When CsRbAgSbI6 (P4mm) is calculated with rev-vdW-DF2, the computed band gap is 0.00 eV.
When a (001)-oriented surface of B20 manganese silicide (#198) (6.7 Å film) is calculated with r²SCAN (remark: doubtful: it includes the strain energy of another functional's geometry), the surface energy is 1.82 J/m².
We ran GGA-PBEsol on PtNiGeSi (#11) and found that its volume is 14.1 Å³ per atom.
We ran LDA on a (110)-oriented surface of HfTaSi (#69) (6.7 Å film) and found that its work function is 3.94 eV.